Computed values

## Mo native oxide (a-MoO3 model, OH density 4.1 nm⁻²) versus a-HfO2 (OH density 6.7 nm⁻²), initial uptake of MoO2Cl2 after the inhibitor 3-hexyne (100 Pa; a full layer wherever it stays), p_precursor = 10 Pa
transition-state theory on HSE06-D3(BJ)//r2SCAN+rVV10 (no better than guessing on published processes) results
remark: r2SCAN+rVV10 missed its lab check on sticking probabilities; first steps on ideal surfaces, not a film's selectivity; one patch of a glass that a learned potential made; the limits are for a further step that takes 1 s or no time; this approach missed its lab check on selectivity; uptake on oxidised Mo is rough
lower limit of log10 of the uptake rate on oxidised Mo over that on HfO2 at 250 °C: -7.9
lower limit of log10 of the uptake rate on oxidised Mo over that on HfO2 at 550 °C: -6.5
upper bound of the log10 uptake-rate ratio of oxidised Mo to HfO2 at 250 °C: -2.8
upper bound of the log10 uptake-rate ratio of oxidised Mo to HfO2 at 550 °C: -3.3